DFT results

* MgV2O5 [Cmcm]: DFT (PBEsol) width of the frontier d band 1.09 eV, strongest hopping in the frontier d bands 0.104 eV, dimensions in which the strong hoppings join the ions 2, spread of the frontier d orbitals' levels 0.00 eV
* ScCa2CAs [Pnma, no. 62]: r2SCAN+rVV10 volume 21.1 Å³ per atom